Calculated properties

A freestanding 1.13 nm (110) film of CoSi₂ [Fm3̄m, no. 225] (6 atomic layers thick, top surface covered by an ordered nitrogen overlayer at 5 atoms nm⁻², T = 300 K, current ∥ [001]) was studied in PBEsol on rescaled r2SCAN geometries (remark: not checked against measurements), where its Sharvin conductance per unit width with EF shifted by -0.2 eV equals 5.99 G₀/nm, its Sharvin conductance per unit width with EF shifted by -0.1 eV equals 5.46 G₀/nm, its Sharvin conductance per unit width with EF shifted by +0.1 eV equals 7.71 G₀/nm and its Sharvin conductance per unit width with EF shifted by +0.2 eV equals 7.13 G₀/nm.
Within TASK, O_i in the interfacial region of HfO₂ on Ge(001) (0.5 Å into the Ge from interface 1, the upper (001) face of Ge against HfO2, bonded to 2 Ge at charge +2, bonded to 1 Ge + 1 Hf at charge -2) (remark: one site in one model; one charge is only metastable; includes a wider rearrangement of the stack; not converged with the cell's size; the same calculation in HSE06 missed its lab check) is found to have an ε(+1/0) − E_VBM, Ge of -0.10 eV.
An O atom (bonded to 1 In, 2 Ga and 1 Zn; 3.93 Å from the defect) at interstitial H (charge -1; as H on metal; nearest metals Ga at 1.6 Å, Zn at 1.8 Å, Ga at 3.1 Å, In at 3.2 Å and Ga at 3.3 Å) in amorphous mixed oxide of indium, gallium and zinc in the atomic proportions 1:3:2 was studied in r2SCAN (remark: not checked against measurements; a learned potential made the glass; usually not the lowest form at this charge; without the cell's charged background, about 0.2 eV higher per unit of positive charge; with the core hole its sign may differ), where its O 1s XPS binding energy shift (initial-state approximation) referenced to the mean of all O sites in the defect-free film equals -0.17 eV and its initial-state O 1s core-level binding energy shift relative to the same atom in the defect-free structure equals -0.13 eV.
Within r2SCAN on r2SCAN+rVV10 geometries, a surface Zn atom (bonded to O and F, and to C of the adsorbate; 0.1 Å below the adsorbate-free surface's top heavy atom) beside reacted InMe3 (split into C2H6In (on F and O) and CH3 (on Zn)) on fluorinated w-ZnO(101̄0), 11.9 F nm⁻² (at a coverage of 0.75/nm²) (remark: the surface is metastable, as it has a lower form; other products may be lower) is found to have a net Bader charge of the zinc atom in the ground state of 1.04 e and a net Bader charge of the core-ionized zinc atom, core-hole charge included of 1.63 e.